the aqueous equilibrium [Sn(H2O)5]²⁺ + F⁻ ⇌ [SnF(H2O)3]⁺ + 2 H2O was studied in ωB97M-V/SMD//B3LYP-D4 with 12 explicit outer waters plus a DLPNO-CCSD(T) correction found without them (remark: the same calculation in ωB97M-V/SMD missed its lab check; the method's mean absolute error on like measurements is 2.3 log units), where its log10 of the complex formation constant at 25 °C equals 7.3.
the aqueous equilibrium [Al(C3H2O4)(H2O)4]⁺ + C3H2O4²⁻ ⇌ [Al(C3H2O4)2(H2O)2]⁻ + 2 H2O (ligand, in any protonation state: malonate) was studied in PBE0-D3(BJ)/SMD//B3LYP-D4 with 12 explicit outer waters (remark: the same calculation in ωB97M-V/SMD missed its lab check; the method's mean absolute error on like measurements is 2.2 log units), where its log10 of the complex formation constant at 25 °C equals 7.7.
Within ωB97M-V/SMD//B3LYP-D4 with 12 explicit outer waters plus a DLPNO-CCSD(T) correction found without them, the complexation equilibrium [Pd(H2O)4]²⁺ + CH2N5⁻ ⇌ [Pd(CH3N5)(OH)(H2O)2]⁺ + H2O in water (ligand, in any protonation state: 5-aminotetrazolate) (remark: the same calculation in ωB97M-V/SMD missed its lab check; the method's mean absolute error on like measurements is 2.3 log units; a structure keeps a stray imaginary mode) is found to have a log10 of the complex formation constant at 25 °C of 9.3.
Within ωB97M-V/C-PCM//B3LYP-D4 with no outer waters, the aqueous-phase complex formation equilibrium [Ga(H2O)6]³⁺ + HS⁻ ⇄ [Ga(HS)(H2O)5]²⁺ + H2O (ligand, in any protonation state: sulfide) (remark: the same calculation in ωB97M-V/SMD missed its lab check) is found to have a log10 of the complex formation constant at 25 °C of 20.9.
the addition of NH3 to [Hg(NH3)5]²⁺ to form [Hg(NH3)6]²⁺ in aqueous solution was studied in PBE0-D3(BJ)/SMD//B3LYP-D4 with 12 explicit outer waters (remark: the same calculation in ωB97M-V/SMD missed its lab check; the method's mean absolute error on like measurements is 2.2 log units), where its log10 of the complex formation constant at 25 °C equals -3.0.
Within DLPNO-CCSD(T)/CBS//B3LYP-D4 plus ωB97M-V/SMD solvation with no outer waters, the aqueous complexation of the [Cu(H2O)4]⁺ cation by the C7H5O2⁻ anion to produce [Cu(C7H5O2)(H2O)2] + 2 H2O (ligand, in any protonation state: benzoate) (remark: the same calculation in ωB97M-V/SMD missed its lab check; the method's mean absolute error on like measurements is 9.5 log units) is found to have a log10 of the complex formation constant at 25 °C of 8.5.
the aqueous equilibrium [CrF(H2O)5]²⁺ + F⁻ ⇌ [CrF2(H2O)4]⁺ + H2O was studied in ωB97M-V/SMD//B3LYP-D4 with no outer waters (remark: this method missed its lab check; the method's mean absolute error on like measurements is 8.1 log units), where its log10 of the complex formation constant at 25 °C equals 21.1 and its standard Gibbs energy of reaction (Δ_rG°) at 25 °C equals -120.6 kJ/mol.
Within DLPNO-CCSD(T)/CBS//B3LYP-D4 plus ωB97M-V/SMD solvation with no outer waters, the reaction [Cd(H2O)7]²⁺ + C3H3N2⁻ ⇌ [Cd(C3H3N2)(H2O)5]⁺ + 2 H2O in aqueous solution (ligand, in any protonation state: pyrazole) (remark: the same calculation in ωB97M-V/SMD missed its lab check; the method's mean absolute error on like measurements is 9.5 log units) is found to have a log10 of the complex formation constant at 25 °C of 13.5.
Within PBE0-D3(BJ)/SMD//B3LYP-D4 with 12 explicit outer waters, the complexation equilibrium [Ce(HO2)2(H2O)5]²⁺ + HO2⁻ ⇌ [Ce(HO2)3(H2O)4]⁺ + H2O in water (ligand, in any protonation state: peroxide) (remark: the same calculation in ωB97M-V/SMD missed its lab check; the method's mean absolute error on like measurements is 2.2 log units) is found to have a log10 of the complex formation constant at 25 °C of 7.7.
the binding of Cl⁻ to [SnCl2(H2O)2] in water to give [SnCl3]⁻ and 2 H2O was studied in PBE0-D3(BJ)/SMD//B3LYP-D4 with 12 explicit outer waters (remark: the same calculation in ωB97M-V/SMD missed its lab check; the method's mean absolute error on like measurements is 2.2 log units), where its log10 of the complex formation constant at 25 °C equals 2.9.
Within PBE0-D3(BJ)/SMD//B3LYP-D4 with 12 explicit outer waters, the complexation equilibrium [Zn(H2O)6]²⁺ + CHO2⁻ ⇌ [Zn(CHO2)(H2O)5]⁺ + H2O in water (ligand, in any protonation state: formate) (remark: the same calculation in ωB97M-V/SMD missed its lab check; the method's mean absolute error on like measurements is 2.2 log units) is found to have a log10 of the complex formation constant at 25 °C of 2.6.
Within r²SCAN-D4/SMD//B3LYP-D4 with no outer waters, the aqueous equilibrium [LaF5]²⁻ + F⁻ ⇌ [LaF6]³⁻ (remark: the same calculation in ωB97M-V/SMD missed its lab check; the method's mean absolute error on like measurements is 8.8 log units) is found to have a log10 of the complex formation constant at 25 °C of 5.5.
Within ωB97M-V/C-PCM//B3LYP-D4 with no outer waters, the reaction [SnF(H2O)3]⁺ + F⁻ ⇌ [SnF2(H2O)] + 2 H2O in aqueous solution (remark: the same calculation in ωB97M-V/SMD missed its lab check) is found to have a log10 of the complex formation constant at 25 °C of 21.1.
Within ωB97M-V/SMD//B3LYP-D4 with 12 explicit outer waters, the reaction [Ga(H2O)6]³⁺ + N2H4 ⇌ [Ga(N2H5)(OH)(H2O)4]³⁺ + H2O in aqueous solution (ligand, in any protonation state: hydrazine) (remark: this method missed its lab check; the method's mean absolute error on like measurements is 1.8 log units) is found to have a log10 of the complex formation constant at 25 °C of 0.7 and a standard Gibbs energy of reaction (Δ_rG°) at 25 °C of -3.7 kJ/mol.
the aqueous equilibrium [Cu(NH2OH)(H2O)5]²⁺ + NH2OH ⇌ [Cu(NH2OH)2(H2O)4]²⁺ + H2O (ligand, in any protonation state: hydroxylamine) was studied in ωB97M-V/SMD//B3LYP-D4 with 12 explicit outer waters (remark: this method missed its lab check; the method's mean absolute error on like measurements is 1.8 log units), where its log10 of the complex formation constant at 25 °C equals 3.6 and its standard Gibbs energy of reaction (Δ_rG°) at 25 °C equals -20.7 kJ/mol.
the aqueous-phase complex formation equilibrium [Ru(H2O)6]³⁺ + C3H3N2⁻ ⇄ [Ru(C3H4N2)(OH)(H2O)4]²⁺ + H2O (ligand, in any protonation state: pyrazole) was studied in PBE0-D3(BJ)/SMD//B3LYP-D4 with no outer waters (remark: the same calculation in ωB97M-V/SMD missed its lab check; the method's mean absolute error on like measurements is 8.8 log units), where its log10 of the complex formation constant at 25 °C equals 36.3.
the reaction [Au(H2O)4]³⁺ + NH3 ⇌ [Au(NH3)(H2O)3]³⁺ + H2O in aqueous solution was studied in PBE0-D3(BJ)/SMD//B3LYP-D4 with no outer waters (remark: the same calculation in ωB97M-V/SMD missed its lab check; the method's mean absolute error on like measurements is 8.8 log units), where its log10 of the complex formation constant at 25 °C equals 23.6.
Within PBE0-D3(BJ)/SMD//B3LYP-D4 with 12 explicit outer waters, the conversion of [Cu(H2O)6]²⁺ to the neutral complex [Cu(SO4)(H2O)5] in aqueous solution by uptake of SO4²⁻ and loss of H2O (ligand, in any protonation state: sulfate) (remark: the same calculation in ωB97M-V/SMD missed its lab check; the method's mean absolute error on like measurements is 2.2 log units) is found to have a log10 of the complex formation constant at 25 °C of 6.6.
the aqueous-phase complex formation equilibrium [Ga(H2O)6]³⁺ + CH2N5⁻ ⇄ [Ga(CH3N5)(OH)(H2O)4]²⁺ + H2O (ligand, in any protonation state: 5-aminotetrazolate) was studied in ωB97M-V/SMD//B3LYP-D4 with no outer waters (remark: this method missed its lab check; the method's mean absolute error on like measurements is 8.1 log units), where its log10 of the complex formation constant at 25 °C equals 14.8 and its standard Gibbs energy of reaction (Δ_rG°) at 25 °C equals -84.4 kJ/mol.
the aqueous equilibrium [In(CH3N5)(OH)(H2O)4]²⁺ + CH2N5⁻ ⇌ [In(CH2N5)(CH3N5)(OH)(H2O)3]⁺ + H2O (ligand, in any protonation state: 5-aminotetrazolate) was studied in PBE0-D3(BJ)/SMD//B3LYP-D4 with no outer waters (remark: the same calculation in ωB97M-V/SMD missed its lab check; the method's mean absolute error on like measurements is 8.8 log units), where its log10 of the complex formation constant at 25 °C equals 7.6.
Within r²SCAN-D4/SMD//B3LYP-D4 with no outer waters, the reaction [Pb(H2O)6]²⁺ + C5H7O2⁻ ⇌ [Pb(C5H7O2)(H2O)3]⁺ + 3 H2O in aqueous solution (ligand, in any protonation state: acetylacetonate) (remark: the same calculation in ωB97M-V/SMD missed its lab check; the method's mean absolute error on like measurements is 8.8 log units) is found to have a log10 of the complex formation constant at 25 °C of 13.4.
Within ωB97M-V/SMD//B3LYP-D4 with 12 explicit outer waters, the reaction [Cd(H2O)7]²⁺ + C2O4²⁻ ⇌ [Cd(C2O4)(H2O)4] + 3 H2O in aqueous solution (ligand, in any protonation state: oxalate) (remark: this method missed its lab check; the method's mean absolute error on like measurements is 1.8 log units) is found to have a log10 of the complex formation constant at 25 °C of 5.4 and a standard Gibbs energy of reaction (Δ_rG°) at 25 °C of -30.6 kJ/mol.
Within r²SCAN-D4/SMD//B3LYP-D4 with no outer waters, the aqueous equilibrium [Cu(H2O)4]⁺ + C5HF6O2⁻ ⇌ [Cu(C5HF6O2)(H2O)2] + 2 H2O (ligand, in any protonation state: hexafluoroacetylacetonate) (remark: the same calculation in ωB97M-V/SMD missed its lab check; the method's mean absolute error on like measurements is 8.8 log units) is found to have a log10 of the complex formation constant at 25 °C of 6.5.
[FeCl(H2O)5]+ + Cl- = [FeCl2(H2O)4] + H2O (aqueous) was studied in PBE0-D3(BJ)/SMD//B3LYP-D4 with no outer waters (remark: the same calculation in ωB97M-V/SMD missed its lab check; the method's mean absolute error on like measurements is 8.8 log units), where its log10 of the complex formation constant at 25 °C equals 5.7.
the binding of F⁻ to [CeF4(H2O)4] in water to give [CeF5(H2O)2]⁻ and 2 H2O was studied in ωB97M-V/SMD//B3LYP-D4 with 12 explicit outer waters (remark: this method missed its lab check; the method's mean absolute error on like measurements is 1.8 log units), where its log10 of the complex formation constant at 25 °C equals 2.0 and its standard Gibbs energy of reaction (Δ_rG°) at 25 °C equals -11.3 kJ/mol.
Within r²SCAN-D4/SMD//B3LYP-D4 with 12 explicit outer waters, [Fe(H2O)6]³⁺(aq) + C4H5NO4²⁻(aq) ⇌ [Fe(C4H5NO4)(H2O)3]⁺(aq) + 3 H2O (ligand, in any protonation state: iminodiacetate) (remark: the same calculation in ωB97M-V/SMD missed its lab check; the method's mean absolute error on like measurements is 1.9 log units; a structure keeps a stray imaginary mode) is found to have a log10 of the complex formation constant at 25 °C of 19.0.
Within ωB97M-V/C-PCM//B3LYP-D4 with no outer waters, the aqueous equilibrium [Ni(H2O)6]²⁺ + C2H2N3⁻ ⇌ [Ni(C2H2N3)(H2O)5]⁺ + H2O (ligand, in any protonation state: 1,2,4-triazole) (remark: the same calculation in ωB97M-V/SMD missed its lab check) is found to have a log10 of the complex formation constant at 25 °C of 13.8.
Within PBE0-D3(BJ)/SMD//B3LYP-D4 with no outer waters, the aqueous equilibrium [Ce(C2H3O2)(H2O)7]²⁺ + C2H3O2⁻ ⇌ [Ce(C2H3O2)2(H2O)6]⁺ + H2O (ligand, in any protonation state: acetate) (remark: the same calculation in ωB97M-V/SMD missed its lab check; the method's mean absolute error on like measurements is 8.8 log units) is found to have a log10 of the complex formation constant at 25 °C of 6.4.
the reaction [Bi(NH3)(H2O)7]³⁺ + NH3 ⇌ [Bi(NH3)2(H2O)6]³⁺ + H2O in aqueous solution was studied in r²SCAN-D4/SMD//B3LYP-D4 with no outer waters (remark: the same calculation in ωB97M-V/SMD missed its lab check; the method's mean absolute error on like measurements is 8.8 log units), where its log10 of the complex formation constant at 25 °C equals 4.8.
Within r²SCAN-D4/SMD//B3LYP-D4 with no outer waters, the aqueous equilibrium [Cu(H2O)6]²⁺ + C6H5N3 ⇌ [Cu(C6H5N3)(H2O)5]²⁺ + H2O (ligand, in any protonation state: benzotriazole) (remark: the same calculation in ωB97M-V/SMD missed its lab check; the method's mean absolute error on like measurements is 8.8 log units; a structure keeps a stray imaginary mode) is found to have a log10 of the complex formation constant at 25 °C of 3.4.
Within PBE0-D3(BJ)/SMD//B3LYP-D4 with no outer waters, [ZrCl4(H2O)2] + Cl⁻ = [ZrCl5(H2O)]⁻ + H2O in water (remark: the same calculation in ωB97M-V/SMD missed its lab check; the method's mean absolute error on like measurements is 8.8 log units) is found to have a log10 of the complex formation constant at 25 °C of 8.6.
the aqueous-phase complex formation equilibrium [Au(H2O)4]³⁺ + NO3⁻ ⇄ [Au(NO3)(H2O)3]²⁺ + H2O (ligand, in any protonation state: nitrate) was studied in PBE0-D3(BJ)/SMD//B3LYP-D4 with 12 explicit outer waters (remark: the same calculation in ωB97M-V/SMD missed its lab check; the method's mean absolute error on like measurements is 2.2 log units), where its log10 of the complex formation constant at 25 °C equals 2.3.